At the PBE level, the (001) surface of rock-salt HfN (9.1 Å thick layer) shows a density of states within about 0.2 eV of the Fermi level of 0.454 states/eV per atom.

At the PBEsol level, silicon replacing arsenic (site 1 of 2) in TiP-type AsZr (1/16 substitution) shows a substitution energy of 0.76 eV.